GGA-PBEsol run on CdZn₃S₄ (cadmium zinc sulfide) (space group R3m) (remark: doubtful) finished: κph ∥ c at room temperature = 8.016 W/(m K)
r2SCAN+rVV10 run on BaSr2Mn2O8 (space group R3m) finished: cell volume per atom = 14.2 Å³/atom